Calculated properties

Task: estimate the HSE06 on r2SCAN geometries result for an O atom (bonded to 1 Ga and 2 Zn; 2.88 Å from the defect) at interstitial H (charge -1; as a hydroxyl; nearest metals Ga at 2.4 Å, Ga at 2.5 Å, Zn at 2.5 Å, Zn at 3.2 Å and In at 3.4 Å) in low-density amorphous InGaZnO₄ (4.75 g/cm³) (remark: such values missed their lab check; a learned potential made the glass; metals trap two of the electrons, and in HSE06 such forms are almost never as stable as charge +1; includes a lasting rearrangement of the glass).
Answer: C_Q (e²qQ/h) of ¹⁷O 5.28 MHz